First-principles data

Crystal, Symmetry, Case, Method, Remark, Ballistic electrical conductance per unit width with a rigid -0.2 eV shift of the Fermi level [G₀/nm], Ballistic electrical conductance per unit width with a rigid -0.1 eV shift of the Fermi level [G₀/nm], Ballistic electrical conductance per unit width with a rigid +0.1 eV shift of the Fermi level [G₀/nm], Ballistic electrical conductance per unit width with a rigid +0.2 eV shift of the Fermi level [G₀/nm]
Re, P63/mmc, "free-standing 0.72 nm thick (10-10) film, 6 atomic layers, both faces Re-terminated and cut 0.80 Å above the next layer, 300 K, current along [1-210]", RPBE on rescaled r2SCAN geometries, not checked against measurements, 14.1, 13.1, 11.7, 12.0